compound & symmetry & theory & remark & Voigt–Reuss–Hill shear modulus [GPa] & VRH-averaged elastic modulus E [GPa] & elastic tensor component C11 [GPa] & elastic tensor component C12 [GPa] & elastic tensor component C13 [GPa] & elastic tensor component C33 [GPa] \\
\hline
VBr₂ (vanadium(II) bromide) & P-3m1 & LDA & not the ground state & 16.01 & 40.79 & 82.18 & 24.24 & 14.85 & 31.39 \\